Simulation summary

compound  symmetry  case  method  remark  defect formation enthalpy ΔHf [eV]
HfNCl  R-3m  neutral Hf vacancy, 24-atom cell, from the pure elements  SevenNet-l3i5 (machine-learned potential)  doubtful: it includes the strain energy of another functional's geometry  10.7
O₄SiSn  Cmmm  neutral O-site vacancy (V_O) (4-fold site), 24-atom cell, from the pure elements  PBEsol  -  3.7
GeN₈Si₂Sn₃  Pm  neutral Si-site vacancy (V_Si) (site 1 of 2), 28-atom cell, from the pure elements  PET-OMat-S (machine-learned potential)  -  9.8
SRO  Cmcm  neutral O-site vacancy (V_O) (5-fold site), 30-atom cell, from the pure elements  MACE-MPA-0 (machine-learned potential)  -  3.7
ruthenium(IV) oxide  P4₂/mnm  neutral interstitial B atom (Bᵢ), 24-atom cell, Ru-rich  PET-OMAD-S (machine-learned potential)  -  -1.4
Mg₂S₄SeZn₃  Cm  neutral Mg-site vacancy (V_Mg) (next to 3 S and 1 Se), 30-atom cell, from the pure elements  PBEsol  -  5.4
Ba₂Cu₂LaO₈Ta  P4/mmm  neutral interstitial H atom (Hᵢ), 28-atom cell, from the pure elements  PET-OMAD-S (machine-learned potential)  -  2.9
Bi₃Sb₃Se₄Te₅  P1  neutral Bi-on-Te antisite (Bi_Te) (next to 1 Bi and 2 Sb), 30-atom cell, from the pure elements  PET-OMAD-S+D3(BJ) (machine-learned potential)  -  0.4
CN₂Nb₂W  P3m1  neutral Nb-site vacancy (V_Nb) (next to 6 N), 24-atom cell, from the pure elements  PET-MAD-S 1.6 (machine-learned potential)  -  2.7
Ge₁₁Si  P3m1  neutral Si-on-Ge antisite (Si_Ge) (site 8 of 11), 48-atom cell, Si-rich  PET-OMat-S (machine-learned potential)  -  0.1
fluorite-type SrCl2  Fm-3m  neutral H interstitial, 24-atom cell, Sr-rich  LAK  doubtful: it includes the strain energy of another functional's geometry  2.2
AlAsGa₄P₄  Cm  neutral Ga-site vacancy (V_Ga) (site 3 of 4), 30-atom cell, from the pure elements  MACE-MPA-0 (machine-learned potential)  -  2.8
Ge₃Si₃Sn₂  P1  neutral Ge-on-Si antisite (Ge_Si) (next to 3 Ge and 1 Sn), 32-atom cell, from the pure elements  PET-MAD-S 1.6 (machine-learned potential)  -  -0.1
GST124  R3̄m  neutral Ge-on-Te antisite (Ge_Te) (next to 3 Sb and 3 Te), 28-atom cell, from the pure elements  r2SCAN  -  -0.1
HgTe₂Zn  P6₃mc  neutral Zn-on-Hg antisite (Zn_Hg), 32-atom cell, from the pure elements  r2SCAN  -  -0.8
rhodium dioxide  P4₂/mnm  neutral interstitial B atom (Bᵢ), 24-atom cell, O-rich  PBEsol  -  -2.3
N₂OSiTi  P1  neutral Si-on-Ti antisite (Si_Ti), 30-atom cell, from the pure elements  MACE-MPA-0 (machine-learned potential)  -  0.4
As₄Ga₃In  P4̄m2  neutral Ga-on-As antisite (Ga_As) (next to 2 Ga and 2 In), 32-atom cell, from the pure elements  MACE-MPA-0 (machine-learned potential)  -  1.1
AlGa₃O₆  Cm  neutral O-site vacancy (V_O) (site 3 of 6), 40-atom cell, from the pure elements  PBE  -  4.7
K3TaO8  I-42m  neutral K vacancy (4-fold site), 24-atom cell, from the pure elements  r2SCAN  -  4.6
NbRu₆TaTi₄  I4mm  neutral Ta-on-Ru antisite (Ta_Ru) (next to 2 Nb and 6 Ti), 24-atom cell, from the pure elements  PET-MAD-S 1.6 (machine-learned potential)  -  1.3
I₄MgPb  P3̄m1  neutral Mg-site vacancy (V_Mg), 24-atom cell, from the pure elements  PBE+D3(BJ)  -  4.6
wurtzite aluminum arsenide  P6₃mc  neutral As-site vacancy (V_As), 36-atom cell, As-rich  PBE  -  3.8
Ga3PAsSb  P3m1  neutral As vacancy, 24-atom cell, from the pure elements  LDA  doubtful: it includes the strain energy of another functional's geometry  2.8